According to r2SCAN, the (021) facet of Ca7Ge3N2 (Cmmm) has a surface formation energy of 0.90 J m-2. According to r2SCAN+rVV10, the (211) surface of PbSn3 (P-4m2) has a surface formation energy of 0.69 J m-2. At the r2SCAN level, the (30-31) surface of HfTi2 (P6/mmm) shows a surface formation energy of 2.16 J m-2. According to r2SCAN, the (112) surface of NdNi2Sn2 (P4/nmm) (no spin) has a surface formation energy of 1.19 J m-2. At the r2SCAN level, the (01-18) surface of Zr3Co8Al (R3m) shows a surface formation energy of 2.38 J m-2. At the r2SCAN level, the (40-3) facet of Lu15AlO16Se8 (Cm) shows a surface formation energy of 0.74 J m-2. At the r2SCAN level, the (013) facet of K2CuTaSe4 (Fddd) shows a surface formation energy of 0.19 J m-2. At the r2SCAN level, the (0001) facet of Ba7SrPt8Te8O48 (P312) shows a surface formation energy of 0.90 J m-2.